First-principles data

1. tetragonal LiCo2GaS4 (#121): r2SCAN calculated E_gap 1.50 eV
2. rhombohedral HgBe2S2Se (#160): PET-OMAD-S (machine-learned potential) atomic volume 18.1 A^3/atom
3. NaLi2LaP2 (P-3m1): HSE06 calculated E_gap 1.20 eV
4. trigonal Mg6Ag2Pd (#164): r2SCAN ρ_calc 4.627 g cm⁻³, mean nearest-neighbour (NN) spacing 2.758 Å, cell parameter a 4.714 Å, cell length c 8.727 Å, average of the 14 shortest interatomic distances from the Ag site 3.074 Å
5. tetragonal Au2TiAl (#123): r²SCAN+D3(BJ) atomic volume 16.2 A^3/atom
6. rhombohedral CdHgBe5S7 (#160): r2SCAN calculated lowest direct bandgap 1.648 eV
7. CaLiLuIn (F-43m): HSE06 atomic volume 26.4 A^3/atom
8. MgLuCu2 (Fm-3m): HISS calculated E_gap 0.00 eV
9. trigonal Sb4Se4BrCl3 (#156), uniaxially strained by -1.2% along [1-100]: r²SCAN+D3(BJ) (remark: without LO-TO splitting) ω_max(Γ) 225 cm-1
10. trigonal Cu2ZrAs2 (#164): PBEsol atomic volume 16.7 A^3/atom
11. wurtzite ZnS (P63mc), +1% biaxial strain in the (10-10) plane: r2SCAN ΔE vs. the undeformed cell 1.586 meV per atom, average in-plane normal stress (+ tensile, − compressive) 1.423 GPa
12. orthorhombic Ta2NiIrPt2Zn2 (#21), (001)-plane biaxial strain: +1.6%, cell clamped out of plane: PBEsol density of states within about 0.2 eV of the Fermi energy 0.632 states/eV per atom, ΔE vs. the undeformed cell 12.71 meV per atom, average in-plane normal stress (+ tensile, − compressive) 8.400 GPa
13. orthorhombic Al4CS4 (#36): GW (G0W0@r²SCAN) calculated E_gap 4.03 eV
14. MgCdGe2As4 (I-4): PET-OMat-S (machine-learned potential) atomic volume 26.0 A^3/atom
15. tetragonal LiAgIn2S4 (#82): r2SCAN hole effective mass (harmonic mean over directions) 0.562 mₑ
16. trigonal AlBNP (#156), under biaxial strain of +1.5% in the (0001) plane: vdW-DF3-opt2 atomic volume 11.9 A^3/atom